{"formula": "the reactant complex of the gas-phase ligand exchange WOF4 + Al(N(CH3)2)3 → WO(N(CH3)2)F3 + Al(N(CH3)2)2F", "case": "singlet", "xc": "ωB97X-D3(BJ)", "entropy difference ΔS vs. free reactants (298 K, 1 bar) [J/(mol K)]": -183.2, "length of the additional O-Al bond between the two reactants [Å]": 1.88, "order of the additional oxygen-aluminum bond between the two reacting species from Mayer analysis": 0.59, "Hirshfeld partial charge summed over the first reactant's atoms [e]": -0.08}
{"formula": "pre-reaction complex of the gas-phase protolysis Ir(OH)₂F₄ + H₂O → Ir(OH)₃F₃ + HF", "case": "on the quartet potential energy surface", "xc": "ωB97X-D3(BJ)", "entropy difference ΔS vs. free reactants (298 K, 1 bar) [J/(mol K)]": -135.3, "length of the additional H-O bond between the two reactants [Å]": 1.54, "order of the additional hydrogen-oxygen bond between the two reacting species from Mayer analysis": 0.21, "Hirshfeld partial charge summed over the first reactant's atoms [e]": -0.16, "integrated spin density on the atoms of reactant 1": 2.99}
{"formula": "the product complex of the gas-phase ligand exchange PtCl2(CO)2 + Al(N(CH3)2)3 → Pt(N(CH3)2)Cl(CO)2 + Al(N(CH3)2)2Cl", "case": "singlet", "xc": "ωB97X-D3(BJ)", "entropy difference ΔS vs. free reactants (298 K, 1 bar) [J/(mol K)]": -198.6, "length of the additional Pt-N bond between the two reactants [Å]": 2.10, "order of the additional platinum-nitrogen bond between the two reacting species from Mayer analysis": 0.49, "length of the additional Cl-Al bond between the two reactants [Å]": 2.15, "order of the additional chlorine-aluminum bond between the two reacting species from Mayer analysis": 1.01, "Hirshfeld partial charge summed over the first reactant's atoms [e]": 0.12}
{"formula": "pre-reaction complex of the gas-phase protolysis Ti(OH)Br₃ + H₂O → Ti(OH)₂Br₂ + HBr", "case": "in the singlet electronic state", "xc": "ωB97X-D3(BJ)", "entropy difference ΔS vs. free reactants (298 K, 1 bar) [J/(mol K)]": -140.6, "Hirshfeld partial charge summed over the first reactant's atoms [e]": -0.18}